Q: What does r²SCAN+rVV10 and r²SCAN give for HgGeS (No. 156)?
A: The largest harvesting figure is 2.6 GPa.

Task: estimate the r²SCAN+U and HSE06 result for KNiCl3 (P63cm).
Answer: largest harvesting figure 0.01 GPa